First-principles data

Crystal & Case & Functional & Remark & (+1/0) charge transition level above the VBM of 4H-SiC [eV] \\
\hline
Si on C's site near the interface of nitrided SiO2 on the polar faces of 4H-SiC & 6.4 Å into the 4H-SiC from interface 1, the Si face, (0001), of 4H-SiC against nitrided SiO2, at a site bonded to 4 Si & TASK & one site in one model; the same calculation in HSE06 missed its lab check & 0.15 \\